Relaxed structures from a DFT study of a Ga vacancy near the interface of pseudomorphic Al0.5Ga0.5N on GaN(0001)

They can include metastable forms and reference structures, such as a clean host or a free molecule. Learned potentials proposed many of the starting structures, and made any amorphous part.

A periodic cell (Al40Ga119N160, charge +4, net moment 1 μB), relaxed in r2SCAN:
319
Lattice="12.7344 0 0 0 11.0283 0 0 0 25.6158" pbc="T T T"
N 3.173 1.845 0.705
N 6.361 1.846 0.736
N 9.536 1.847 0.693
N 12.721 1.845 0.732
N 1.578 4.599 0.702
N 7.946 4.601 0.689
N 11.126 4.604 0.735
N 3.174 7.364 0.732
N 6.36 7.359 0.689
N 9.539 7.36 0.735
N 12.716 7.359 0.685
N 1.581 10.116 0.73
N 4.766 10.116 0.688
N 7.952 10.121 0.735
N 11.128 10.116 0.686
N 4.765 4.603 0.752
Ga 1.576 0.924 1.324
Ga 4.77 0.919 1.317
Ga 7.955 0.929 1.341
Ga 11.121 0.921 1.321
Ga 3.165 3.681 1.322
Ga 6.369 3.683 1.329
Ga 9.529 3.681 1.33
Ga 12.714 3.683 1.325
Ga 1.571 6.448 1.307
Ga 7.946 6.434 1.327
Ga 11.132 6.444 1.335
Ga 4.771 6.455 1.323
Ga 3.177 9.206 1.328
Ga 6.356 9.196 1.319
Ga 9.544 9.199 1.335
Ga 12.713 9.196 1.318
N 1.568 0.923 3.301
N 4.773 0.921 3.306
N 7.941 0.933 3.318
N 11.12 0.927 3.296
N 6.358 3.682 3.311
N 9.518 3.685 3.313
N 12.699 3.682 3.303
N 7.942 6.429 3.309
N 11.123 6.441 3.306
N 1.566 6.455 3.288
N 4.763 6.459 3.301
N 3.17 9.207 3.3
N 6.356 9.2 3.295
N 9.535 9.198 3.306
N 12.712 9.2 3.293
N 3.161 3.685 3.355
Ga 4.79 4.629 3.848
Ga 3.169 1.802 3.859
Ga 9.536 1.847 3.92
Ga 12.706 1.841 3.903
Ga 6.357 1.85 3.924
Ga 1.529 4.628 3.852
Ga 7.937 4.601 3.939
Ga 11.106 4.607 3.913
Ga 3.161 7.372 3.889
Ga 6.367 7.37 3.905
Ga 9.532 7.361 3.913
Ga 12.704 7.37 3.906
Ga 1.569 10.109 3.902
Ga 4.768 10.106 3.909
Ga 7.948 10.119 3.911
Ga 11.122 10.119 3.911
N 3.17 1.827 5.899
N 9.534 1.849 5.894
N 12.714 1.846 5.884
N 6.343 1.869 5.931
N 1.539 4.618 5.889
N 4.751 4.628 5.894
N 7.892 4.587 5.949
N 11.102 4.601 5.894
N 3.153 7.369 5.866
N 6.358 7.363 5.878
N 9.525 7.355 5.89
N 12.707 7.362 5.883
N 1.573 10.12 5.882
N 4.763 10.112 5.888
N 7.944 10.125 5.887
N 11.123 10.12 5.883
Ga 3.147 3.689 6.062
Ga 1.555 0.92 6.482
Ga 4.775 0.908 6.49
Ga 7.952 0.928 6.5
Ga 11.12 0.922 6.504
Ga 6.289 3.693 6.542
Ga 9.512 3.678 6.513
Ga 12.682 3.673 6.481
Ga 7.941 6.441 6.511
Ga 11.116 6.442 6.5
Ga 1.566 6.467 6.472
Ga 4.752 6.473 6.455
Ga 3.163 9.204 6.49
Ga 6.365 9.198 6.492
Ga 9.536 9.197 6.5
Ga 12.708 9.203 6.486
N 1.578 6.459 8.45
N 4.77 6.684 8.387
N 1.578 0.937 8.461
N 4.794 0.892 8.466
N 7.96 0.933 8.473
N 11.138 0.932 8.472
N 9.489 3.674 8.485
N 12.704 3.669 8.459
N 7.954 6.424 8.485
N 11.132 6.432 8.474
N 3.164 9.206 8.47
N 6.386 9.196 8.466
N 9.55 9.193 8.47
N 12.715 9.207 8.457
N 6.173 3.739 8.697
Ga 9.555 1.841 9.125
Ga 12.71 1.835 9.128
Ga 11.068 4.605 9.114
Ga 3.144 7.375 9.113
Ga 6.414 7.37 9.112
Ga 9.55 7.364 9.117
Ga 12.681 7.4 9.108
Ga 4.793 10.042 9.108
Ga 1.554 10.081 9.109
Ga 7.98 10.107 9.111
Ga 11.127 10.125 9.111
Ga 3.195 1.502 9.206
Ga 6.383 1.721 9.174
Ga 7.968 4.638 9.186
Ga 1.278 4.78 9.192
N 4.973 4.002 9.342
N 4.947 4.205 10.607
N 1.624 4.601 11.03
N 0.011 1.834 11.069
N 3.197 1.8 11.059
N 6.405 1.777 11.088
N 9.576 1.838 11.071
N 8.033 4.606 11.102
N 11.175 4.593 11.061
N 0.02 7.349 11.053
N 3.181 7.347 11.057
N 6.406 7.348 11.057
N 9.566 7.347 11.069
N 1.589 10.106 11.058
N 4.791 10.095 11.058
N 7.986 10.096 11.063
N 11.158 10.108 11.06
Ga 3.171 3.634 11.637
Ga 1.564 0.898 11.739
Ga 8.023 0.885 11.738
Ga 11.152 0.904 11.733
Ga 6.531 3.603 11.713
Ga 12.731 3.652 11.732
Ga 11.158 6.433 11.719
Ga 1.591 6.454 11.749
Ga 3.176 9.229 11.722
Ga 6.407 9.222 11.736
Ga 9.58 9.181 11.721
Ga 12.73 9.185 11.732
Ga 4.813 0.885 11.761
Ga 9.611 3.661 11.75
Ga 8.002 6.438 11.759
Ga 4.798 6.717 11.78
N 0.058 3.694 13.649
N 3.195 3.668 13.578
N 6.415 3.694 13.617
N 4.825 6.449 13.635
N 3.229 9.204 13.649
N 1.641 0.937 13.655
N 4.762 0.894 13.682
N 8.012 0.933 13.664
N 11.132 0.9 13.68
N 9.546 3.655 13.688
N 1.576 6.413 13.673
N 7.948 6.417 13.691
N 11.192 6.449 13.652
N 6.351 9.168 13.676
N 9.6 9.207 13.657
N 12.72 9.17 13.677
Ga 0.013 1.836 14.304
Al 3.203 1.836 14.264
Ga 6.392 1.829 14.3
Al 9.574 1.835 14.293
Al 1.615 4.594 14.263
Ga 4.802 4.584 14.275
Al 7.987 4.597 14.283
Ga 11.166 4.6 14.305
Al 0.007 7.354 14.286
Ga 3.18 7.36 14.313
Al 6.407 7.358 14.298
Ga 9.579 7.357 14.306
Ga 1.602 10.107 14.305
Al 4.79 10.1 14.291
Ga 7.985 10.106 14.308
Al 11.158 10.109 14.286
N 3.164 1.83 16.141
N 1.583 4.572 16.14
N 9.532 1.818 16.168
N 0.043 1.856 16.236
N 6.409 1.859 16.23
N 4.818 4.614 16.207
N 7.936 4.573 16.157
N 11.19 4.613 16.239
N 6.343 7.332 16.164
N 12.717 7.332 16.162
N 3.227 7.369 16.235
N 9.594 7.369 16.242
N 1.636 10.128 16.237
N 4.753 10.09 16.164
N 7.999 10.125 16.242
N 11.123 10.089 16.165
Al 1.611 0.927 16.816
Ga 4.777 0.918 16.823
Al 7.977 0.923 16.823
Ga 11.147 0.913 16.831
Al 0.022 3.679 16.817
Ga 3.19 3.673 16.825
Al 6.385 3.68 16.818
Ga 9.557 3.67 16.828
Ga 1.593 6.423 16.826
Al 4.793 6.435 16.82
Ga 7.965 6.426 16.829
Al 11.161 6.437 16.825
Ga 0.002 9.186 16.83
Al 3.2 9.196 16.826
Ga 6.369 9.188 16.834
Al 9.569 9.193 16.825
N 1.637 0.943 18.698
N 7.998 0.942 18.703
N 0.046 3.7 18.699
N 6.406 3.7 18.698
N 4.816 6.452 18.699
N 11.185 6.456 18.705
N 3.225 9.21 18.704
N 9.592 9.213 18.705
N 4.749 0.904 18.766
N 11.119 0.903 18.774
N 3.161 3.661 18.766
N 9.526 3.661 18.771
N 1.568 6.414 18.768
N 7.933 6.416 18.771
N 6.341 9.173 18.774
N 12.711 9.174 18.773
Al 9.552 1.838 19.35
Ga 0.017 1.846 19.352
Al 3.185 1.838 19.351
Ga 6.38 1.846 19.352
Al 1.594 4.594 19.352
Ga 4.79 4.601 19.356
Al 7.96 4.594 19.35
Ga 11.159 4.602 19.352
Al 0.002 7.351 19.351
Ga 3.198 7.357 19.354
Al 6.368 7.35 19.351
Ga 9.565 7.359 19.353
Ga 1.606 10.118 19.352
Al 4.776 10.11 19.351
Ga 7.973 10.117 19.354
Al 11.144 10.109 19.352
N 3.15 1.823 21.237
N 9.516 1.821 21.236
N 1.559 4.578 21.238
N 7.923 4.578 21.237
N 6.331 7.335 21.237
N 12.701 7.335 21.237
N 4.741 10.095 21.237
N 11.108 10.093 21.238
N 0.033 1.861 21.307
N 6.398 1.861 21.307
N 4.806 4.617 21.309
N 11.175 4.616 21.306
N 3.216 7.373 21.308
N 9.582 7.374 21.306
N 1.624 10.133 21.306
N 7.99 10.132 21.307
Al 1.597 0.927 21.876
Ga 4.766 0.919 21.876
Al 7.964 0.926 21.875
Ga 11.133 0.918 21.873
Al 0.004 3.683 21.877
Ga 3.175 3.675 21.879
Al 6.372 3.683 21.878
Ga 9.542 3.674 21.873
Ga 1.583 6.431 21.876
Al 4.78 6.44 21.878
Ga 7.95 6.431 21.873
Al 11.146 6.439 21.874
Al 3.188 9.198 21.873
Ga 6.359 9.189 21.873
Al 9.555 9.197 21.875
Ga 12.726 9.19 21.872
N 1.624 0.947 23.775
N 4.736 0.907 23.838
N 7.989 0.946 23.771
N 11.102 0.906 23.834
N 0.03 3.704 23.775
N 3.144 3.662 23.843
N 6.396 3.703 23.776
N 9.51 3.662 23.833
N 1.552 6.418 23.838
N 7.92 6.419 23.834
N 4.807 6.458 23.776
N 11.171 6.459 23.77
N 3.215 9.217 23.77
N 6.329 9.177 23.834
N 9.58 9.216 23.771
N 12.694 9.177 23.832
Al 3.176 1.842 24.403
Ga 6.369 1.846 24.387
Al 9.541 1.844 24.399
Ga 12.731 1.846 24.384
Al 1.582 4.599 24.401
Ga 4.775 4.603 24.393
Al 7.952 4.6 24.397
Ga 11.137 4.604 24.387
Ga 3.182 7.363 24.383
Al 6.362 7.357 24.397
Ga 9.549 7.361 24.388
Al 12.722 7.358 24.394
Ga 1.589 10.117 24.383
Al 4.769 10.113 24.395
Ga 7.959 10.119 24.388
Al 11.133 10.114 24.395

A periodic cell (Al40Ga119N160, net moment 1 μB), relaxed in r2SCAN:
319
Lattice="12.7344 0 0 0 11.0283 0 0 0 25.6158" pbc="T T T"
N 0.001 1.839 0.727
N 3.181 1.836 0.68
N 6.369 1.838 0.725
N 9.549 1.837 0.681
N 1.589 4.594 0.68
N 4.777 4.596 0.725
N 7.957 4.594 0.68
N 11.144 4.596 0.727
N 3.184 7.354 0.725
N 6.365 7.352 0.679
N 9.553 7.354 0.726
N 12.731 7.352 0.681
N 1.593 10.11 0.727
N 4.773 10.107 0.679
N 7.96 10.11 0.727
N 11.14 10.109 0.683
Ga 4.769 0.915 1.336
Ga 11.136 0.917 1.34
Ga 3.177 3.672 1.335
Ga 6.372 3.679 1.347
Ga 9.545 3.673 1.338
Ga 1.585 6.43 1.335
Ga 4.78 6.437 1.347
Ga 7.954 6.43 1.335
Ga 3.188 9.194 1.349
Ga 6.361 9.187 1.337
Ga 12.728 9.187 1.339
Ga 1.596 0.922 1.35
Ga 7.964 0.922 1.35
Ga 0.004 3.679 1.35
Ga 11.147 6.436 1.351
Ga 9.555 9.194 1.351
N 1.592 0.919 3.303
N 4.773 0.915 3.292
N 7.961 0.92 3.304
N 11.14 0.919 3.299
N 0 3.677 3.303
N 3.18 3.674 3.292
N 6.369 3.676 3.299
N 9.549 3.675 3.296
N 1.587 6.433 3.292
N 4.777 6.435 3.299
N 7.958 6.433 3.292
N 11.144 6.434 3.304
N 3.185 9.192 3.302
N 6.365 9.19 3.295
N 9.552 9.192 3.305
N 12.732 9.19 3.298
Ga -0.001 1.838 3.935
Ga 3.185 1.837 3.932
Ga 6.365 1.837 3.93
Ga 9.55 1.839 3.938
Ga 1.592 4.596 3.932
Ga 4.774 4.594 3.923
Ga 7.959 4.596 3.933
Ga 11.141 4.594 3.934
Ga 0 7.353 3.936
Ga 3.181 7.351 3.928
Ga 6.369 7.352 3.931
Ga 9.549 7.352 3.933
Ga 1.591 10.109 3.934
Ga 4.776 10.108 3.937
Ga 7.957 10.109 3.934
Ga 11.143 10.111 3.937
N 0.002 1.839 5.894
N 3.188 1.835 5.884
N 6.362 1.835 5.883
N 9.548 1.84 5.895
N 1.592 4.599 5.884
N 4.775 4.594 5.879
N 7.958 4.598 5.884
N 11.142 4.595 5.893
N 3.179 7.349 5.881
N 6.37 7.349 5.883
N -0.001 7.354 5.893
N 9.551 7.354 5.891
N 1.593 10.109 5.893
N 4.775 10.104 5.894
N 7.957 10.109 5.892
N 11.142 10.112 5.894
Ga 1.597 0.922 6.526
Ga 4.776 0.916 6.523
Ga 7.952 0.922 6.527
Ga 11.142 0.923 6.526
Ga 0.004 3.679 6.526
Ga 3.195 3.681 6.52
Ga 6.356 3.68 6.53
Ga 9.545 3.68 6.527
Ga 1.592 6.433 6.522
Ga 4.775 6.419 6.518
Ga 7.958 6.432 6.522
Ga 11.141 6.434 6.524
Ga 0 9.192 6.525
Ga 3.183 9.182 6.526
Ga 6.367 9.183 6.526
Ga 9.549 9.192 6.525
N 3.043 3.594 8.425
N 6.49 3.602 8.433
N 4.773 6.596 8.425
N 1.59 0.912 8.487
N 4.775 0.903 8.482
N 7.959 0.913 8.487
N 11.142 0.924 8.484
N 9.555 3.682 8.485
N 12.728 3.681 8.487
N 1.579 6.438 8.482
N 7.968 6.438 8.482
N 11.141 6.436 8.485
N 3.175 9.188 8.487
N 6.374 9.19 8.485
N 9.553 9.192 8.485
N 12.73 9.192 8.483
Ga 0.002 1.842 9.115
Ga 3.201 1.828 9.122
Ga 6.348 1.836 9.121
Ga 9.546 1.844 9.112
Ga 1.594 4.614 9.123
Ga 7.948 4.609 9.119
Ga 11.138 4.601 9.119
Ga 3.164 7.338 9.126
Ga 6.383 7.34 9.121
Ga 9.553 7.355 9.118
Ga 12.729 7.357 9.116
Ga 1.585 10.105 9.119
Ga 4.776 10.096 9.113
Ga 7.961 10.107 9.118
Ga 11.142 10.115 9.115
N 3.183 1.828 11.076
N 6.364 1.825 11.08
N 9.552 1.841 11.072
N 12.73 1.838 11.078
N 1.585 4.6 11.077
N 7.967 4.6 11.075
N 11.139 4.597 11.079
N 0 7.353 11.075
N 3.171 7.354 11.082
N 6.376 7.357 11.076
N 9.547 7.351 11.08
N 1.584 10.105 11.079
N 4.776 10.107 11.074
N 7.959 10.105 11.079
N 11.143 10.111 11.073
N 4.771 4.593 11.354
Ga 1.585 0.914 11.705
Ga 4.772 0.913 11.722
Ga 7.965 0.914 11.704
Ga 11.139 0.918 11.714
Ga 3.134 3.647 11.72
Ga 6.411 3.649 11.704
Ga 9.554 3.675 11.715
Ga 12.726 3.676 11.706
Ga 1.584 6.433 11.724
Ga 7.959 6.432 11.723
Ga 11.142 6.435 11.708
Ga 4.775 6.485 11.706
Ga 3.179 9.197 11.706
Ga 6.368 9.195 11.716
Ga 9.553 9.19 11.707
Ga 12.728 9.188 11.717
N 1.62 0.935 13.66
N 4.742 0.898 13.687
N 7.991 0.936 13.659
N 11.11 0.901 13.682
N 0.028 3.694 13.66
N 3.141 3.652 13.694
N 6.405 3.688 13.667
N 9.52 3.658 13.683
N 1.557 6.415 13.689
N 7.928 6.415 13.688
N 4.805 6.461 13.668
N 11.172 6.451 13.661
N 3.212 9.209 13.661
N 6.336 9.173 13.684
N 9.582 9.208 13.661
N 12.701 9.171 13.685
Al 3.18 1.831 14.27
Ga 6.368 1.832 14.281
Al 9.55 1.838 14.265
Ga 12.733 1.838 14.277
Al 1.584 4.596 14.271
Ga 4.775 4.595 14.271
Al 7.963 4.596 14.269
Ga 11.142 4.596 14.279
Ga 3.178 7.356 14.282
Al 6.371 7.356 14.27
Ga 9.552 7.354 14.28
Al 12.731 7.353 14.268
Ga 1.589 10.109 14.279
Al 4.774 10.107 14.267
Ga 7.961 10.11 14.278
Al 11.141 10.11 14.265
N 3.149 1.817 16.163
N 9.516 1.819 16.16
N 0.028 1.855 16.236
N 6.396 1.853 16.237
N 1.556 4.576 16.164
N 4.803 4.612 16.231
N 7.926 4.576 16.162
N 11.171 4.612 16.237
N 6.334 7.333 16.163
N 12.699 7.333 16.162
N 3.211 7.369 16.238
N 9.579 7.369 16.237
N 1.62 10.126 16.237
N 4.741 10.089 16.162
N 7.988 10.126 16.236
N 11.108 10.09 16.161
Al 1.593 0.921 16.803
Ga 4.766 0.913 16.808
Al 7.963 0.921 16.802
Ga 11.133 0.914 16.806
Al 0.002 3.678 16.803
Ga 3.175 3.671 16.805
Al 6.37 3.678 16.8
Ga 9.542 3.67 16.807
Ga 1.581 6.428 16.809
Al 4.778 6.435 16.801
Ga 7.951 6.428 16.808
Al 11.145 6.435 16.803
Al 3.186 9.193 16.803
Ga 6.358 9.186 16.808
Al 9.554 9.193 16.802
Ga 12.724 9.185 16.807
N 1.625 0.939 18.695
N 7.993 0.939 18.695
N 0.033 3.696 18.696
N 6.401 3.696 18.694
N 4.809 6.453 18.694
N 11.176 6.453 18.696
N 3.217 9.21 18.696
N 9.585 9.21 18.695
N 4.742 0.9 18.765
N 11.109 0.9 18.765
N 3.15 3.657 18.764
N 9.517 3.657 18.765
N 1.558 6.414 18.766
N 7.926 6.414 18.765
N 6.334 9.171 18.765
N 12.701 9.171 18.765
Ga 0.006 1.842 19.337
Al 3.178 1.835 19.334
Ga 6.374 1.842 19.336
Al 9.545 1.835 19.335
Al 1.586 4.592 19.335
Ga 4.782 4.599 19.335
Al 7.953 4.592 19.334
Ga 11.149 4.599 19.337
Al 6.361 7.349 19.334
Al 12.728 7.349 19.335
Ga 3.19 7.356 19.336
Ga 9.557 7.356 19.336
Ga 1.598 10.113 19.337
Al 4.77 10.106 19.335
Ga 7.966 10.113 19.336
Al 11.137 10.106 19.335
N 3.147 1.817 21.225
N 9.514 1.817 21.226
N 1.555 4.574 21.226
N 7.922 4.574 21.225
N 6.331 7.331 21.225
N 12.698 7.331 21.226
N 4.739 10.088 21.226
N 11.106 10.088 21.226
N 0.03 1.856 21.296
N 6.398 1.856 21.296
N 4.806 4.613 21.295
N 11.173 4.613 21.296
N 3.214 7.37 21.296
N 9.581 7.37 21.296
N 1.622 10.127 21.296
N 7.99 10.127 21.296
Al 1.595 0.921 21.867
Ga 4.765 0.914 21.866
Al 7.963 0.921 21.867
Ga 11.133 0.913 21.867
Al 0.003 3.678 21.867
Ga 3.174 3.671 21.866
Al 6.371 3.678 21.866
Ga 9.541 3.671 21.866
Ga 1.582 6.428 21.866
Al 4.779 6.436 21.866
Ga 7.949 6.428 21.866
Al 11.146 6.436 21.867
Al 3.187 9.193 21.867
Ga 6.357 9.185 21.866
Al 9.554 9.193 21.867
Ga 12.724 9.185 21.866
N 1.627 0.94 23.76
N 4.74 0.899 23.823
N 7.995 0.94 23.76
N 11.107 0.899 23.824
N 0.035 3.697 23.76
N 3.148 3.656 23.823
N 6.403 3.697 23.76
N 9.516 3.656 23.823
N 1.556 6.413 23.823
N 7.924 6.413 23.823
N 4.811 6.454 23.76
N 11.178 6.454 23.761
N 3.219 9.211 23.76
N 6.332 9.17 23.823
N 9.586 9.211 23.761
N 12.699 9.171 23.824
Ga 0.004 1.841 24.392
Al 3.18 1.836 24.399
Ga 6.372 1.841 24.391
Al 9.547 1.836 24.4
Al 1.588 4.593 24.399
Ga 4.78 4.598 24.39
Al 7.956 4.593 24.399
Ga 11.147 4.598 24.392
Ga 3.188 7.355 24.391
Al 6.364 7.351 24.399
Ga 9.556 7.355 24.392
Al 12.73 7.351 24.4
Ga 1.596 10.112 24.392
Al 4.772 10.107 24.399
Ga 7.963 10.112 24.392
Al 11.139 10.108 24.401

A periodic cell (Al40Ga119N160, charge +2, net moment 1 μB), relaxed in r2SCAN:
319
Lattice="12.7344 0 0 0 11.0283 0 0 0 25.6158" pbc="T T T"
N 3.189 1.85 0.687
N 9.561 1.848 0.685
N 0.014 1.854 0.737
N 6.375 1.851 0.746
N 1.601 4.606 0.685
N 4.787 4.607 0.742
N 7.967 4.604 0.697
N 11.161 4.608 0.733
N 0.011 7.362 0.687
N 3.189 7.365 0.729
N 6.374 7.366 0.68
N 9.566 7.366 0.727
N 1.601 10.127 0.732
N 4.78 10.121 0.684
N 7.971 10.121 0.727
N 11.152 10.121 0.684
Ga 4.769 0.925 1.329
Ga 7.98 0.93 1.333
Ga 11.152 0.927 1.331
Ga 3.182 3.683 1.328
Ga 6.381 3.693 1.346
Ga 9.568 3.683 1.322
Ga 1.595 6.438 1.338
Ga 11.161 6.449 1.343
Ga 4.787 6.458 1.332
Ga 7.966 6.452 1.317
Ga 0.006 9.199 1.332
Ga 3.193 9.206 1.341
Ga 6.37 9.204 1.325
Ga 9.568 9.207 1.339
Ga 1.607 0.935 1.353
Ga 0.022 3.693 1.354
N 1.615 0.945 3.321
N 4.771 0.932 3.308
N 7.983 0.933 3.302
N 11.16 0.936 3.3
N 0.033 3.697 3.324
N 3.194 3.69 3.302
N 9.584 3.688 3.297
N 1.605 6.436 3.309
N 4.789 6.467 3.294
N 7.977 6.462 3.287
N 11.163 6.45 3.307
N 0.015 9.205 3.299
N 3.193 9.21 3.301
N 6.378 9.212 3.291
N 9.569 9.212 3.302
N 6.385 3.698 3.353
Ga 6.378 1.817 3.873
Ga 0.016 1.856 3.934
Ga 9.575 1.851 3.923
Ga 4.755 4.644 3.883
Ga 8.017 4.636 3.868
Ga 11.177 4.616 3.928
Ga 0.021 7.37 3.931
Ga 3.189 7.376 3.927
Ga 6.382 7.378 3.919
Ga 9.576 7.377 3.917
Ga 1.604 10.129 3.928
Ga 4.782 10.116 3.926
Ga 7.974 10.118 3.92
Ga 11.163 10.127 3.926
Ga 3.194 1.868 3.956
Ga 1.622 4.609 3.963
N 6.377 1.844 5.899
N 0.017 1.862 5.901
N 3.208 1.894 5.948
N 9.567 1.859 5.894
N 4.796 4.649 5.892
N 8.01 4.627 5.889
N 11.184 4.613 5.901
N 0.023 7.369 5.895
N 3.192 7.374 5.874
N 6.395 7.38 5.869
N 9.576 7.374 5.884
N 1.605 10.141 5.891
N 4.787 10.126 5.89
N 7.973 10.137 5.888
N 11.16 10.133 5.889
N 1.667 4.597 5.958
Ga 6.39 3.71 6.094
Ga 1.603 0.943 6.529
Ga 4.772 0.919 6.514
Ga 7.985 0.936 6.508
Ga 11.165 0.936 6.521
Ga 0.048 3.693 6.536
Ga 9.6 3.688 6.501
Ga 1.618 6.457 6.531
Ga 7.976 6.481 6.491
Ga 11.168 6.457 6.517
Ga 0.017 9.211 6.517
Ga 3.185 9.203 6.519
Ga 6.382 9.209 6.518
Ga 9.569 9.217 6.503
Ga 3.281 3.723 6.615
Ga 4.795 6.499 6.573
N 4.777 6.581 8.438
N 4.751 0.903 8.474
N 11.143 0.949 8.483
N 1.591 0.953 8.491
N 7.95 0.978 8.478
N 0.076 3.696 8.502
N 9.579 3.689 8.469
N 1.596 6.447 8.485
N 7.972 6.474 8.452
N 11.151 6.451 8.482
N 3.149 9.225 8.474
N 6.394 9.231 8.474
N 9.56 9.229 8.469
N 12.731 9.211 8.476
N 3.396 3.732 8.75
Ga 0.003 1.856 9.137
Ga 9.563 1.853 9.135
Ga 11.222 4.622 9.122
Ga 0.015 7.376 9.118
Ga 3.207 7.355 9.085
Ga 6.33 7.356 9.086
Ga 9.586 7.411 9.114
Ga 4.758 10.05 9.107
Ga 1.579 10.124 9.123
Ga 7.97 10.105 9.122
Ga 11.156 10.136 9.118
Ga 6.318 1.581 9.221
Ga 3.179 1.789 9.178
Ga 1.646 4.657 9.186
Ga 8.251 4.794 9.204
N 4.662 4.038 9.395
N 4.641 4.415 10.799
N 7.922 4.583 11.041
N 6.35 7.329 11.043
N 3.149 1.78 11.103
N 6.344 1.795 11.087
N 9.533 1.832 11.073
N 12.71 1.831 11.087
N 1.546 4.593 11.11
N 11.107 4.588 11.07
N 3.143 7.338 11.051
N 9.527 7.343 11.063
N 12.712 7.346 11.069
N 1.565 10.089 11.077
N 4.76 10.089 11.059
N 7.941 10.098 11.072
N 11.127 10.106 11.068
Ga 6.315 3.648 11.636
Ga 4.733 6.409 11.576
Ga 1.547 0.881 11.735
Ga 7.968 0.893 11.736
Ga 11.127 0.905 11.731
Ga 3.083 3.609 11.728
Ga 9.539 3.651 11.738
Ga 12.694 3.665 11.731
Ga 1.562 6.436 11.733
Ga 11.126 6.431 11.714
Ga 7.928 6.451 11.726
Ga 3.161 9.171 11.705
Ga 6.344 9.168 11.712
Ga 9.541 9.185 11.714
Ga 12.71 9.177 11.726
Ga 4.728 0.871 11.756
N 6.362 3.687 13.579
N 4.785 6.4 13.555
N 3.199 9.19 13.65
N 1.598 0.919 13.672
N 4.725 0.881 13.691
N 7.97 0.925 13.663
N 11.089 0.89 13.684
N 3.13 3.639 13.666
N 9.492 3.647 13.676
N 0.003 3.681 13.668
N 1.537 6.405 13.684
N 7.91 6.399 13.664
N 11.153 6.441 13.655
N 6.316 9.152 13.667
N 9.562 9.197 13.655
N 12.682 9.161 13.682
Al 6.335 7.324 14.234
Al 3.159 1.817 14.278
Ga 6.347 1.831 14.273
Al 9.533 1.825 14.279
Ga 12.713 1.825 14.298
Al 1.565 4.586 14.271
Ga 4.751 4.58 14.264
Al 7.928 4.582 14.25
Ga 11.121 4.59 14.293
Ga 3.175 7.327 14.255
Ga 9.534 7.343 14.286
Al 12.714 7.344 14.276
Ga 1.575 10.088 14.291
Al 4.758 10.085 14.274
Ga 7.938 10.089 14.287
Al 11.124 10.098 14.276
N 7.9 4.562 16.138
N 6.309 7.315 16.128
N 0.013 1.845 16.243
N 3.135 1.809 16.16
N 9.501 1.811 16.162
N 6.38 1.852 16.22
N 1.544 4.564 16.156
N 4.79 4.601 16.212
N 11.151 4.603 16.237
N 12.684 7.323 16.162
N 3.206 7.353 16.212
N 9.56 7.359 16.232
N 1.608 10.113 16.238
N 4.729 10.078 16.158
N 7.97 10.115 16.233
N 11.092 10.081 16.163
Al 1.581 0.91 16.811
Ga 4.753 0.904 16.809
Al 7.946 0.913 16.805
Ga 11.118 0.904 16.819
Ga 3.16 3.662 16.811
Al 6.354 3.671 16.804
Ga 9.521 3.664 16.811
Al 12.722 3.67 16.81
Ga 1.572 6.42 16.805
Al 4.764 6.423 16.8
Ga 7.927 6.417 16.8
Al 11.13 6.428 16.81
Al 3.176 9.178 16.802
Ga 6.342 9.167 16.805
Al 9.539 9.184 16.809
Ga 12.71 9.176 16.816
N 1.618 0.934 18.698
N 7.981 0.935 18.693
N 0.024 3.693 18.698
N 6.39 3.692 18.691
N 4.801 6.446 18.688
N 11.166 6.449 18.698
N 3.21 9.202 18.692
N 9.575 9.206 18.697
N 4.735 0.895 18.762
N 11.099 0.897 18.77
N 3.143 3.654 18.762
N 9.505 3.654 18.764
N 1.552 6.411 18.76
N 7.913 6.408 18.755
N 6.325 9.162 18.759
N 12.692 9.168 18.767
Al 3.171 1.831 19.338
Ga 6.365 1.839 19.341
Al 9.534 1.832 19.339
Ga 12.733 1.839 19.341
Al 1.579 4.589 19.337
Ga 4.774 4.595 19.341
Al 7.943 4.589 19.338
Ga 11.139 4.596 19.341
Al 6.352 7.343 19.337
Al 12.721 7.345 19.337
Ga 3.183 7.351 19.339
Ga 9.546 7.352 19.338
Ga 1.592 10.108 19.34
Al 4.762 10.1 19.334
Ga 7.955 10.109 19.338
Al 11.128 10.102 19.34
N 3.146 1.819 21.229
N 9.511 1.819 21.231
N 1.554 4.575 21.228
N 7.919 4.575 21.229
N 6.328 7.331 21.228
N 12.696 7.332 21.228
N 4.737 10.09 21.226
N 11.104 10.089 21.23
N 0.028 1.857 21.3
N 6.394 1.858 21.3
N 4.804 4.614 21.3
N 11.169 4.613 21.3
N 3.212 7.37 21.298
N 9.577 7.37 21.298
N 1.62 10.128 21.299
N 7.985 10.129 21.298
Al 1.593 0.923 21.868
Ga 4.764 0.915 21.867
Al 7.96 0.924 21.869
Ga 11.132 0.915 21.867
Al 0.002 3.68 21.868
Ga 3.172 3.672 21.868
Al 6.369 3.68 21.872
Ga 9.539 3.673 21.869
Ga 1.58 6.429 21.866
Al 4.777 6.437 21.869
Ga 7.947 6.429 21.868
Al 11.145 6.437 21.867
Al 3.185 9.194 21.867
Ga 6.354 9.186 21.864
Al 9.552 9.194 21.866
Ga 12.723 9.186 21.867
N 1.631 0.947 23.765
N 4.744 0.907 23.83
N 7.996 0.948 23.768
N 11.113 0.907 23.829
N 0.04 3.703 23.765
N 3.153 3.663 23.831
N 6.406 3.703 23.771
N 9.52 3.664 23.832
N 1.56 6.419 23.827
N 7.928 6.418 23.831
N 4.813 6.459 23.767
N 11.183 6.46 23.764
N 3.222 9.218 23.764
N 6.335 9.177 23.825
N 9.59 9.218 23.763
N 12.704 9.176 23.828
Ga 0.01 1.849 24.392
Al 3.183 1.843 24.397
Ga 6.374 1.847 24.393
Al 9.554 1.843 24.396
Al 1.593 4.601 24.397
Ga 4.783 4.604 24.392
Al 7.961 4.6 24.401
Ga 11.155 4.605 24.388
Al 0.003 7.358 24.398
Ga 3.188 7.362 24.387
Al 6.368 7.359 24.393
Ga 9.562 7.363 24.385
Ga 1.599 10.12 24.389
Al 4.775 10.114 24.396
Ga 7.967 10.117 24.384
Al 11.145 10.115 24.396
